| crystal | space group | system | functional | remark | result |
|---|---|---|---|---|---|
| bare Ru(0001) slab | - | reaction Ru(EtCp)(NC4H4) → Ru(EtCp)* + NC4H4* (Ru(EtCp)(NC4H4) = (ethylcyclopentadienyl)(pyrrolyl)ruthenium) at a full inhibitor layer of butanethiol (bound by BuSH → C4H9S* + ½ H2; 5.7 per nm²), less one molecule per cell,, supercell area of 1.57 nm² | rev-vdW-DF2//r2SCAN+rVV10 | not checked against measurements; the inhibitors move aside, over an unknown barrier | reaction energy (from the separated reactants to the adsorbed products) 0.88 eV |
| Al(CH$_{3}$)$_{2}$Cl* → Al(CH$_{3}$)Cl* + CH$_{3}$* on CH$_{3}$-precovered, Al-terminated θ-CuAl$_{2}$(001) (6.8 CH$_{3}$/nm²) | - | A = 1.46 nm² | harmonic transition-state theory on RPBE//rev-vdW-DF2 | the surface itself rearranges; the layer rearranges into a higher form than its reference, and a lower one may exist; may be too fast, as any rise to the separated fragments isn't counted | log10 of the reaction probability per collision from the gas (300 °C, if the layer doesn't block it) -31.4 |
| isolated system of one neutral niobium atom and one neutral thallium atom | - | head-on impact, CM-frame energies, lowest electronic state obtained | scalar-relativistic r2SCAN | not checked against measurements; lacks spin-orbit coupling, which matters here | distance of closest approach (at 1 eV) 2.160 Å; distance of closest approach (at 3 eV) 2.043 Å; distance of closest approach (at 10 eV) 1.818 Å; distance of closest approach (at 30 eV) 1.552 Å; distance of closest approach (at 100 eV) 1.247 Å |
| antipolar Pbca Hf$_{0.5}$Zr$_{0.5}$O$_{2}$ co-doped with 3.12% La and 3.12% Y on the cation sublattice and charge-compensated by 1.56% vacancies on the O sublattice | - | zero external stress, random alloy modelled by one Hf$_{15}$Zr$_{15}$LaYO$_{63}$ SQS | HSE06 on r2SCAN+rVV10 geometries | not checked against measurements | calculated band gap (counting any defect levels) 5.27 eV |
| isolated system of one neutral hydrogen atom and one neutral gold atom | - | head-on impact, CM-frame energies, lowest electronic state obtained | scalar-relativistic MP2 | not checked against measurements | distance of closest approach (at 1 eV) 1.081 Å; distance of closest approach (at 3 eV) 1.024 Å; distance of closest approach (at 10 eV) 0.901 Å; distance of closest approach (at 30 eV) 0.740 Å; distance of closest approach (at 100 eV) 0.544 Å; distance of closest approach (at 300 eV) 0.3759 Å |
| gas-phase oxidative addition Ru(chd)(CO)2 + SiH2Cl2 → Ru(SiH2Cl)(chd)Cl(CO)2 | - | chd: 1,3-cyclohexadiene | transition-state theory with Eckart tunneling on ωB97M-V//ωB97X-D3(BJ) | this method missed its lab check on rates; part of the path wasn't followed, so the barrier may be higher; overstated, as the saddle lies below the reactants; may be far slower at low pressure | log10 of the reaction probability per collision (100 °C, high-pressure limit) -4.4; log10 of the reaction probability per collision (200 °C, high-pressure limit) -4.9; log10 of the reaction probability per collision (300 °C, high-pressure limit) -5.2; log10 of the reaction probability per collision (400 °C, high-pressure limit) -5.4 |
| 6-atom aluminum cluster supported on bare β-Mo$_{2}$N(001) | - | lowest total energy among the structures sampled, no cluster-surface reaction | RPBE | the same calculation in r2SCAN+rVV10 missed its lab check | binding energy per atom against isolated adatoms (positive if bound) 0.22 eV; energy to detach one atom as an isolated adatom 0.20 eV; energy per atom relative to the bulk metal -0.28 eV; binding energy per atom against free atoms (positive if bound) 3.44 eV; energy to split into adsorbed clusters of 4 and 2 atoms 0.38 eV; energy to split into adsorbed clusters of 3 and 3 atoms 0.21 eV |
| 4H-silicon carbide | P6$_{3}$mc, hexagonal | interstitial Ti, 4H polytype, charge state 0, S = 1, approximately Cs symmetry | PBEsol on HSE06 geometries | the ground state is unsure | net spin on all the C atoms 0.57 electrons; net spin on all the Si atoms 0.57 electrons; net spin on all the Ti atoms 0.86 electrons |
| elementary step AlH(CH$_{3}$)* → AlH* + CH$_{3}$* on CoAl(110) with mixed Al/Co termination | - | - | harmonic transition-state theory on optB88-vdW//rev-vdW-DF2 | the same calculation in rev-vdW-DF2 missed its lab check on barriers | log10 of the forward rate constant in s⁻¹ (200 °C) -4.3; log10 of the forward rate constant in s⁻¹ (300 °C) -1.4; log10 of the forward rate constant in s⁻¹ (400 °C) 0.6; log10 of the backward rate constant in s⁻¹ (300 °C, per site at unit coverages) 5.6 |
| wurtzite aluminum nitride | - | Ti on the Al site | HSE06 | less sure for a partly filled d or f shell; the host's gap may be too narrow; this method missed its lab check | transition level above valence band (+1/0) 3.55 eV; transition level below conduction band (+1/0) 2.05 eV; transition level above valence band (0/-1) 4.91 eV; transition level below conduction band (0/-1) 0.68 eV |
| RhTi$_{2}$ | I4/mmm, tetragonal | (110) surface orientation, [1$\bar{1}$0] transport direction, no grain boundaries, purely diffuse surface scattering | r2SCAN + a Boltzmann size-effect model | not checked against measurements; its bulk resistivity comes from a calculation that missed its lab check | square-wire resistivity at 295 K (5 nm wide) 25.6 μΩ cm; square-wire resistivity at 295 K (10 nm wide) 17.0 μΩ cm; square-wire resistivity at 295 K (20 nm wide) 12.5 μΩ cm |
| amorphous 1:1:4 indium-gallium-zinc oxide | - | O atom (bonded to 1 In, 1 Ga and 1 Zn at 1.81 to 2.14 Å), non-defective cell, melt-quench realization 3 | r2SCAN with semicore states | such values missed their lab check; a learned potential made the glass | quadrupole coupling C_Q of ¹⁷O 5.14 MHz |
| gas-phase reaction GeH3Me → GeH2 + CH4 | - | - | CCSD(T)//PBE0-D3(BJ) | not checked against measurements | reaction enthalpy at 298 K 131.0 kJ/mol |
| removal of a neutral CO fragment from RuCl2(CO)3⁺ in vacuum to leave RuCl2(CO)2⁺ | - | - | ωB97M-V//ωB97X-D3(BJ) | not checked against measurements; a ground state's spin is unsure | dissociation energy at 0 K 1.34 eV |
| clean ($\bar{1}$11) face of HfO$_{2}$ in the monoclinic phase | - | surface Hf atom (bonded to 6 O, and to O of the adsorbate; 1.4 Å below the adsorbate-free surface's top heavy atom; one of 2 alike) beside reacted acetic acid (split into C2H3O2 (on Hf) and H (on O)), areal coverage of 0.76 per square nanometer | r2SCAN ΔSCF on r2SCAN+rVV10 geometries | its lab check passed, but had no case like this; other products may be lower; less sure for a transition metal in a compound | core-level Hf 4f7/2 binding-energy shift (relative to the substrate's own line) -0.01 eV; initial-state part of the Hf 4f7/2 shift (relative to the substrate's own line) -0.10 eV; final-state (screening) part of the Hf 4f7/2 shift (relative to the substrate's own line) 0.09 eV |
| polar Pca2₁ phase of ZrO$_{2}$ with 3.12 cat.% Ca and 6.25 cat.% Ta | - | zero external stress, random alloy modelled by one Zr$_{29}$Ta$_{2}$CaO$_{64}$ SQS | LDA | - | mean static permittivity (at fixed strain) 24.7; static permittivity along the long axis a (at fixed strain) 21.6; static permittivity along b (at fixed strain) 27.2; static permittivity along the polar axis c (at fixed strain) 25.4 |
| α-cristobalite SiO$_{2}$(101) with single silanols (one OH per surface Si) at 4.9 per nm² | - | reaction O-Zr(C5H5)(NMe2)2* + NH3 → O-Zr(C5H5)(NH2)(NMe2)* + HNMe2 (co-reactant's ligand exchange; following O-H* + ZrCp(NMe2)3 → O-Zr(C5H5)(NMe2)2* + HNMe2; the grafted Zr is bonded to one O of the surface), surface supercell of 1.63 nm² | HSE06-D3(BJ)//r2SCAN+rVV10 | r2SCAN+rVV10 missed its lab check on barriers; a barrierless path may exist; a higher saddle may lie on the way; a lower path may exist; other bonds change too | activation barrier (from an intermediate) 1.38 eV; transition-state energy (relative to the separated reactants) -0.01 eV; reverse barrier (from an intermediate) 0.27 eV; overall barrier (largest rise from any state to a later one, desorption included) 1.57 eV |
| A-type lanthanum oxide | - | interstitial H adjacent to interstitial H, charge -1, spin 1/2, about C2 symmetry, nucleus: O with 4 La at 2.30 to 2.43 Å and 2 H at 2.46 to 2.55 Å, 2.46 Å from the atom with the most spin, mean of 2 alike | PBEsol on HSE06 geometries | this charge is never the stable one | isotropic ¹⁷O hyperfine coupling a -8.60 MHz; axial ¹⁷O hyperfine coupling b (A∥ = a + 2b) -9.39 MHz; quadrupole coupling eQVzz/h of ¹⁷O 1.32 MHz; net spin on the atom (in its Voronoi cell) 0.058 electrons |
| bare (010) surface of NiSi (space group Pnma, b < a and b < c) | - | Ru atom (bonded to 4 O, and to Ni of the surface) of intact adsorbed RuO4, areal coverage of 0.89 per square nanometer | r2SCAN ΔSCF on r2SCAN+rVV10 geometries | not checked against measurements; the thin slab distorts; the surface is metastable, as it has a lower form; partly dissociated, with a bond stretched by over 18%; at best metastable, as a reacted form is lower; about the mean of a spin-split line; less sure for a transition metal in a compound | core-level Ru 3d5/2 binding-energy shift (relative to Ru bonded to 4 O in gaseous RuO4, after adding the adsorbate-free surface's work function) -10.06 eV; initial-state part of the Ru 3d5/2 shift (relative to Ru bonded to 4 O in gaseous RuO4, after adding the adsorbate-free surface's work function) -5.71 eV; final-state (screening) part of the Ru 3d5/2 shift (relative to Ru bonded to 4 O in gaseous RuO4, after adding the adsorbate-free surface's work function) -4.35 eV |
| amorphous InGaZnO4 (cooled at 3 K/ps) | - | hydroxyl's H at interstitial H (charge -1; with two electrons trapped on metals) | HSE06 on r2SCAN geometries | such values missed their lab check, which had only other elements; a learned potential made the glass; some sites may ionize in a larger cell; some sites aren't minima in HSE06; most sites include a lasting rearrangement of the glass; most sites are probably less stable than at charge +1 | size of the quadrupole coupling C_Q of ²H (mean over the 4 sites where its O is bonded to 1 In and 1 Ga) 0.272 MHz; size of the quadrupole coupling C_Q of ²H (mean over the 3 sites where its O is bonded to 1 In and 1 Zn) 0.274 MHz; size of the quadrupole coupling C_Q of ²H (mean over the 3 sites where its O is bonded to 1 In and 2 Zn) 0.212 MHz |
| tetragonal (P42/nmc) phase of Hf$_{0.5}$Zr$_{0.5}$O$_{2}$ doped with Sc on 6.25% of cation sites, with 1.56% of the O sites vacant for charge compensation | - | coherent with the (111) plane of the polar phase at -2% biaxial strain, in its own most stable orientation, one SQS supercell (Hf$_{15}$Zr$_{15}$Sc$_{2}$O$_{63}$) | r²SCAN | not checked against measurements; the tetragonal cell is distorted, and is tetragonal only on average | mean optical permittivity 4.77 |
| Ga$_{2}$O$_{3}$ with an amorphous structure | - | Ga atom (with a share of the trapped electrons; neighbours O at 1.87, 1.87 and 1.88 Å; nearest metal Ga at 2.36 Å; 4.85 Å from the defect) at an O vacancy holding one H (charge -1; as H on metal; the missing O was bonded to 3 Ga; nearest metals Ga at 1.6 Å, Ga at 1.9 Å, Ga at 2.4 Å, Ga at 3.2 Å and Ga at 3.5 Å) | LAK ΔSCF on r2SCAN geometries | not checked against measurements; a learned potential made the glass; metals trap two of the electrons, and in HSE06 such forms are almost never as stable as charge +1; without the cell's charged background, about 0.2 eV higher per unit of positive charge | core-level Ga 2p binding-energy shift (relative to its element's mean in the defect-free film) -0.67 eV |
| third TS of H$_{3}$PO$_{4}$-promoted hydrolytic Si–N bond scission in aqueous Si(NH$_{2}$)$_{2}$(OH)-N(SiH$_{3}$)$_{2}$ (a molecular model of silicon nitride) | - | 3 further explicit waters, etchant at 1 mol/L, associative path; at this point: Si-O forms | B3LYP-D4/C-PCM | - | Si-N distance (bond to the leaving group) 1.745 Å; magnitude of the imaginary frequency 62 cm-1; Si-O distance (forming bond) 2.787 Å; angle between the forming bond and the bond to the leaving group 176 degrees |
| silicon-I | - | monovacancy adjacent to Ga on a lattice site, charge 0, spin 1/2, about Cs symmetry, nucleus: Si with 4 Si at 2.35 to 2.36 Å, 3.83 Å from the atom with the most spin, mean of 2 alike | PBEsol on HSE06 geometries | the isotropic part lacks core polarization | isotropic ²⁹Si hyperfine coupling a -23.4 MHz; axial ²⁹Si hyperfine coupling b (A∥ = a + 2b) -4.12 MHz |